iridium incorporated at one lattice site of the silicon plane that terminates the (112) surface of tetragonal WSi2, optimized geometry has Ir off its nominal site
functional: RPBE on rescaled rev-vdW-DF2 geometries
remark: the same calculation in rev-vdW-DF2 missed its lab check on pure metals; metastable, as the impurity lies over 1 eV lower away from the site
substitution energy of Ir for Si relative to bulk Ir and bulk Si: 0.86 eV
segregation energy ΔE_seg referenced to a like site 4.4 Å beneath the surface (negative values favour this site): -1.36 eV

Ru(0001) slab with a single Nb-for-Ru substitution at 4.2 Å depth
functional: rev-vdW-DF2
remark: this method missed its lab check on pure metals
substitution energy of Nb for Ru relative to bulk Nb and bulk Ru: -0.49 eV

Si-terminated hexagonal MoSi2(10-11) with Ir in place of one Si atom 0.6 Å below the surface
functional: BEEF-vdW on rescaled rev-vdW-DF2 geometries
remark: the same calculation in rev-vdW-DF2 missed its lab check on pure metals
substitution energy of Ir for Si relative to bulk Ir and bulk Si: 0.89 eV
segregation energy ΔE_seg referenced to a like site 4.5 Å beneath the surface (negative values favour this site): -0.92 eV

Ni in place of one Mo atom 2.5 Å below the Mo(111) surface
functional: rev-vdW-DF2
remark: this method missed its lab check on pure metals
ΔE_subst with ferromagnetic Ni(s) as source and Mo(s) as sink: 0.93 eV
segregation energy ΔE_seg referenced to a like site 5.2 Å beneath the surface (negative values favour this site): -0.06 eV

Ta-for-N substitution at one site 2.4 Å below the N-terminated epsilon-TaN(10-11) surface, optimized geometry has Ta off its nominal site
functional: RPBE on rescaled rev-vdW-DF2 geometries
remark: the same calculation in rev-vdW-DF2 missed its lab check on pure metals; metastable, as a structure with a displaced host atom lies over 1 eV lower
substitution energy of Ta for N, Ta from solid Ta, N returned to gaseous NH3 minus 3/2 H2: 7.18 eV

Rh substituting for one Ni atom 5.2 Å beneath the (100) surface of ferromagnetic Ni
functional: BEEF-vdW on rescaled rev-vdW-DF2 geometries
remark: the same calculation in rev-vdW-DF2 missed its lab check on pure metals
substitution energy of Rh for Ni relative to solid Rh and ferromagnetic bulk Ni: 0.11 eV

Hf-substituted ZrSi2(021) (Si-terminated, one Si → Hf, site depth 5.6 Å), c < a < b setting, Hf moves off the lattice site on relaxation
functional: BEEF-vdW on rescaled rev-vdW-DF2 geometries
remark: the same calculation in rev-vdW-DF2 missed its lab check on pure metals
substitution energy of Hf for Si relative to bulk Hf and bulk Si: 1.61 eV

Si-for-N substitution at one site 4.3 Å below the TiN(100) surface
functional: RPBE on rescaled rev-vdW-DF2 geometries
remark: the same calculation in rev-vdW-DF2 missed its lab check on pure metals; run without spin, though it may be magnetic
substitution energy of Si for N, Si from solid Si, N returned to gaseous NH3 minus 3/2 H2: 5.22 eV